Calculations on LaRh6Si3Sb (space group P-6m2, no. 187) with DFT-r2SCAN yield a 3p orbital population per Si atom (occupied states) of 2.6, a barycentre of the filled part of the Si 3p band referenced to the Fermi energy of -4.13 eV, a 5s orbital population per Sb atom (occupied states) of 1.4, a barycentre of the filled part of the Sb 5s band referenced to the Fermi energy of -11.12 eV, a 5p orbital population per Sb atom (occupied states) of 3.1 and a barycentre of the filled part of the Sb 5p band referenced to the Fermi energy of -5.27 eV.

With DFT-r2SCAN, we obtain for V3Mo2Pd (space group P4/mmm) a 3d orbital population per V atom (occupied states) of 3.8, a barycentre of the filled part of the V 3d band referenced to the Fermi energy of -1.81 eV, a 4d orbital population per Mo atom (occupied states) of 5.4, a barycentre of the filled part of the Mo 4d band referenced to the Fermi energy of -2.29 eV, a 4d orbital population per Pd atom (occupied states) of 9.2 and a barycentre of the filled part of the Pd 4d band referenced to the Fermi energy of -3.87 eV.

With DFT-r2SCAN, we obtain for Y2CuZn3 (space group Pmm2, no. 25) a 4d orbital population per Y atom (occupied states) of 2.5, a barycentre of the filled part of the Y 4d band referenced to the Fermi energy of -1.95 eV, a 3d orbital population per Cu atom (occupied states) of 9.7, a barycentre of the filled part of the Cu 3d band referenced to the Fermi energy of -3.10 eV, a 3d orbital population per Zn atom (occupied states) of 9.9 and a barycentre of the filled part of the Zn 3d band referenced to the Fermi energy of -7.24 eV.

Calculations on BaCaFe4O8 (space group P-31m) with r²SCAN+U yield a 5p orbital population per Ba atom (occupied states) of 5.9, a barycentre of the filled part of the Ba 5p band referenced to the valence band edge Ev of -10.86 eV, a 3d orbital population per Fe atom (occupied states) of 5.8, a barycentre of the filled part of the Fe 3d band referenced to the valence band edge Ev of -4.50 eV, a 2p orbital population per O atom (occupied states) of 5.2 and a barycentre of the filled part of the O 2p band referenced to the valence band edge Ev of -2.04 eV.

With DFT-r2SCAN, we obtain for Y2Rh6P (space group Fm-3m, no. 225) a 4d orbital population per Y atom (occupied states) of 2.0, a barycentre of the filled part of the Y 4d band referenced to the Fermi energy of -2.56 eV, a 4d orbital population per Rh atom (occupied states) of 8.3, a barycentre of the filled part of the Rh 4d band referenced to the Fermi energy of -2.48 eV, a 3p orbital population per P atom (occupied states) of 3.2 and a barycentre of the filled part of the P 3p band referenced to the Fermi energy of -5.72 eV.

Calculations on MnZnSn4 (space group I4/mcm) with DFT-r2SCAN yield a 3d orbital population per Mn atom (occupied states) of 5.7, a barycentre of the filled part of the Mn 3d band referenced to the Fermi energy of -2.84 eV, a 3d orbital population per Zn atom (occupied states) of 10, a barycentre of the filled part of the Zn 3d band referenced to the Fermi energy of -7.64 eV, a 5s orbital population per Sn atom (occupied states) of 1.6 and a barycentre of the filled part of the Sn 5s band referenced to the Fermi energy of -6.97 eV.

Calculations on Cu3O4 (space group Ibam) with DFT-r2SCAN yield a 3d orbital population per Cu atom (occupied states) of 9.1, a barycentre of the filled part of the Cu 3d band referenced to the Fermi energy of -3.29 eV, a 2p orbital population per O atom (occupied states) of 5.0 and a barycentre of the filled part of the O 2p band referenced to the Fermi energy of -3.99 eV.

With DFT-r2SCAN, we obtain for Zr3Mn2Fe (space group P4/mmm) a 4d orbital population per Zr atom (occupied states) of 3.2, a barycentre of the filled part of the Zr 4d band referenced to the Fermi energy of -1.95 eV, a 3d orbital population per Mn atom (occupied states) of 5.6, a barycentre of the filled part of the Mn 3d band referenced to the Fermi energy of -2.77 eV, a 3d orbital population per Fe atom (occupied states) of 6.9 and a barycentre of the filled part of the Fe 3d band referenced to the Fermi energy of -1.73 eV.

Calculations on Y5Pt2Au (space group I4/mcm, no. 140) with DFT-r2SCAN yield a 4d orbital population per Y atom (occupied states) of 2.0, a barycentre of the filled part of the Y 4d band referenced to the Fermi energy of -2.15 eV, a 5d orbital population per Pt atom (occupied states) of 8.9, a barycentre of the filled part of the Pt 5d band referenced to the Fermi energy of -3.84 eV, a 5d orbital population per Au atom (occupied states) of 9.6 and a barycentre of the filled part of the Au 5d band referenced to the Fermi energy of -4.83 eV.

Calculations on Sc4Pd2AgGa (space group R-3m, no. 166) with DFT-r2SCAN yield a 4s orbital population per Ga atom (occupied states) of 1.3, a barycentre of the filled part of the Ga 4s band referenced to the Fermi energy of -6.55 eV, a 4p orbital population per Ga atom (occupied states) of 2.8 and a barycentre of the filled part of the Ga 4p band referenced to the Fermi energy of -2.34 eV.

Calculations on Na2HoBiS4 (space group P2/m, no. 10) with DFT-r2SCAN yield a 5d orbital population per Ho atom (occupied states) of 1.8, a 6s orbital population per Bi atom (occupied states) of 2.0, a barycentre of the filled part of the Bi 6s band referenced to the valence band edge Ev of -9.58 eV, a 6p orbital population per Bi atom (occupied states) of 2.1, a 3p orbital population per S atom (occupied states) of 4.9 and a barycentre of the filled part of the S 3p band referenced to the valence band edge Ev of -1.94 eV.

With DFT-r2SCAN, we obtain for HfVZn4 (space group F-43m, no. 216) a 5d orbital population per Hf atom (occupied states) of 3.7, a barycentre of the filled part of the Hf 5d band referenced to the Fermi energy of -2.43 eV, a 3d orbital population per V atom (occupied states) of 4.1, a barycentre of the filled part of the V 3d band referenced to the Fermi energy of -1.58 eV, a 3d orbital population per Zn atom (occupied states) of 9.9 and a barycentre of the filled part of the Zn 3d band referenced to the Fermi energy of -7.79 eV.

Calculations on Y3Ni4Sn4 (space group Immm, no. 71) with DFT-r2SCAN yield a 4d orbital population per Y atom (occupied states) of 2.1, a barycentre of the filled part of the Y 4d band referenced to the Fermi energy of -2.27 eV, a 3d orbital population per Ni atom (occupied states) of 8.9, a barycentre of the filled part of the Ni 3d band referenced to the Fermi energy of -1.67 eV, a 5s orbital population per Sn atom (occupied states) of 1.4 and a barycentre of the filled part of the Sn 5s band referenced to the Fermi energy of -7.97 eV.

Calculations on C9H12Br2CuN4O3 (space group P-1, no. 2) with r²SCAN+rVV10 yield a 3d orbital population per Cu atom (occupied states) of 9.3, a barycentre of the filled part of the Cu 3d band referenced to the valence band edge Ev of -2.53 eV, a 2p orbital population per C atom (occupied states) of 2.5, a barycentre of the filled part of the C 2p band referenced to the valence band edge Ev of -5.81 eV, a 2p orbital population per O atom (occupied states) of 4.7 and a barycentre of the filled part of the O 2p band referenced to the valence band edge Ev of -4.49 eV.

Calculations on Cu4Hf7S16 (space group R3m, no. 160) with DFT-r2SCAN yield a 3d orbital population per Cu atom (occupied states) of 9.7, a barycentre of the filled part of the Cu 3d band referenced to the valence band edge Ev of -1.68 eV, a 5d orbital population per Hf atom (occupied states) of 2.6, a 3p orbital population per S atom (occupied states) of 4.7 and a barycentre of the filled part of the S 3p band referenced to the valence band edge Ev of -3.31 eV.

With r²SCAN+rVV10, we obtain for Ag2MnSnTe4 (space group I-42m, no. 121) a 5p orbital population per Sn atom (occupied states) of 2.2, a 5s orbital population per Te atom (occupied states) of 1.8, a barycentre of the filled part of the Te 5s band referenced to the valence band edge Ev of -11.36 eV, a 5p orbital population per Te atom (occupied states) of 4.6 and a barycentre of the filled part of the Te 5p band referenced to the valence band edge Ev of -2.71 eV.

With r²SCAN+rVV10, we obtain for CuC3NH4I (space group P-1, no. 2) a 2p orbital population per C atom (occupied states) of 2.6, a barycentre of the filled part of the C 2p band referenced to the valence band edge Ev of -6.27 eV, a 5p orbital population per I atom (occupied states) of 5.5 and a barycentre of the filled part of the I 5p band referenced to the valence band edge Ev of -2.78 eV.

With DFT-r2SCAN, we obtain for Pb3UO6 (space group Pnma) a 6s orbital population per Pb atom (occupied states) of 1.8, a barycentre of the filled part of the Pb 6s band referenced to the valence band edge Ev of -5.81 eV, a 6p orbital population per Pb atom (occupied states) of 1.0, a barycentre of the filled part of the Pb 6p band referenced to the valence band edge Ev of -2.96 eV, a 6d orbital population per U atom (occupied states) of 1.7 and a barycentre of the filled part of the U 6d band referenced to the valence band edge Ev of -3.63 eV.

Calculations on Sc5GeTe5 (space group C2/m) with r²SCAN+rVV10 yield a 3d orbital population per Sc atom (occupied states) of 1.8, a barycentre of the filled part of the Sc 3d band referenced to the Fermi energy of -2.85 eV, a 4s orbital population per Ge atom (occupied states) of 1.5, a barycentre of the filled part of the Ge 4s band referenced to the Fermi energy of -8.63 eV, a 4p orbital population per Ge atom (occupied states) of 3.5 and a barycentre of the filled part of the Ge 4p band referenced to the Fermi energy of -2.14 eV.

With DFT-r2SCAN, we obtain for GdAgS2 (space group P4_12_12, no. 92) a 4d orbital population per Ag atom (occupied states) of 9.8, a barycentre of the filled part of the Ag 4d band referenced to the valence band edge Ev of -3.47 eV, a 5d orbital population per Gd atom (occupied states) of 1.8, a 4f orbital population per Gd atom (occupied states) of 7.1, a barycentre of the filled part of the Gd 4f band referenced to the valence band edge Ev of -4.91 eV and a 3p orbital population per S atom (occupied states) of 4.8.

Calculations on TiRh5In4 (space group P4/mmm, no. 123) with DFT-r2SCAN yield a 3d orbital population per Ti atom (occupied states) of 2.7, a barycentre of the filled part of the Ti 3d band referenced to the Fermi energy of -3.05 eV, a 4d orbital population per Rh atom (occupied states) of 8.5, a barycentre of the filled part of the Rh 4d band referenced to the Fermi energy of -2.73 eV, a 5s orbital population per In atom (occupied states) of 1.0 and a barycentre of the filled part of the In 5s band referenced to the Fermi energy of -6.98 eV.

With DFT-r2SCAN, we obtain for CaFe4Ga8 (space group I4/mmm, no. 139) a 3d orbital population per Fe atom (occupied states) of 6.8, a barycentre of the filled part of the Fe 3d band referenced to the Fermi energy of -2.59 eV, a 4s orbital population per Ga atom (occupied states) of 1.1, a barycentre of the filled part of the Ga 4s band referenced to the Fermi energy of -6.93 eV, a 4p orbital population per Ga atom (occupied states) of 2.3 and a barycentre of the filled part of the Ga 4p band referenced to the Fermi energy of -4.09 eV.

Calculations on FeAm4OS6 (space group P63mc) with DFT-r2SCAN yield a 3d orbital population per Fe atom (occupied states) of 6.2, a barycentre of the filled part of the Fe 3d band referenced to the Fermi energy of -4.25 eV, a 6d orbital population per Am atom (occupied states) of 1.4, a barycentre of the filled part of the Am 6d band referenced to the Fermi energy of -3.43 eV, a 5f orbital population per Am atom (occupied states) of 6.4 and a barycentre of the filled part of the Am 5f band referenced to the Fermi energy of -0.72 eV.

With DFT-r2SCAN, we obtain for Cs3LaAc2O6 (space group C2/m, no. 12) a 6d orbital population per Ac atom (occupied states) of 1.2, a barycentre of the filled part of the Ac 6d band referenced to the valence band edge Ev of -1.43 eV, a 5f orbital population per Ac atom (occupied states) of 0.5, a barycentre of the filled part of the Ac 5f band referenced to the valence band edge Ev of -1.06 eV, a 2p orbital population per O atom (occupied states) of 4.9 and a barycentre of the filled part of the O 2p band referenced to the valence band edge Ev of -0.98 eV.